According to r2SCAN, Co substitution for Si at the (110) TB in MnP-type NiSi (on the most open Si site of the GB, 1 solute/0.68 nm²) (remark: not checked against measurements) has a segregation energy E_seg (zero: solute substituting in bulk NiSi, negative: bound) of -0.02 eV.

According to RPBE+D4, S substituting for Ni at the coincidence interface of Pnma NiSi(010) with two sheets of graphene (one solute in every 1.13 nm², 4:21 surface cells coincident, 12.6° twist, graphene lattice strained by 2.4% and 1%) (remark: not checked against measurements; an idealized interface, with no sites tried inside the graphene; the solute relaxes over 1 Å off that site) has a solute binding energy at the most stable site relative to a substitutional site in bulk NiSi, negative if bound of -4.38 eV.